According to r²SCAN, ordered Hf0.5Zr0.5O2 in No. 4 has an average linear coefficient of thermal expansion (CTE) at 200 K of 5.5 ppm/K, an average linear coefficient of thermal expansion (CTE) at room temperature of 6.8 ppm/K, an average linear coefficient of thermal expansion (CTE) at 400 K of 7.5 ppm/K, an average linear coefficient of thermal expansion (CTE) at 500 K of 7.9 ppm/K, an average linear coefficient of thermal expansion (CTE) at 700 K of 8.3 ppm/K and an average linear coefficient of thermal expansion (CTE) at 1000 K of 8.5 ppm/K.